Ca6Au2In in Immm
functional: DFT (r2SCAN)
states at Fermi level with spin-orbit coupling: 0.63 per eV per atom